Computed values

Calculations on rhombohedral Ca$_3$Bi$_2$ (space group No. 167) with GGA-PBEsol yield an average electron effective mass of 0.13 m_0.
With PBEsol+D3(BJ), we obtain for orthorhombic Li$_2$O (space group No. 62) (+1.5% uniaxial strain along [001]) (remark: doubtful) a directional harmonic mean hole mass ⟨1/m$_h$*⟩⁻¹ of 1.504 m_0.